DFT results

| formula | symmetry | case | theory | remark | isotropic hyperfine constant a_iso of ¹³⁹La [MHz] | anisotropic ¹³⁹La hyperfine coupling constant b (A∥ = a + 2b) [MHz] |
|---|---|---|---|---|---|---|
| hexagonal lanthanum(III) oxide | P-3m1 | O self-interstitial, charge -1, spin 1/2, about C2h symmetry, nucleus: La with 7 O at 2.35 to 2.72 Å, 4.82 Å from the atom with the most spin, mean of 2 alike | PBEsol on HSE06 geometries | this charge is never the stable one; the isotropic part lacks core polarization | 40.0 | 11.5 |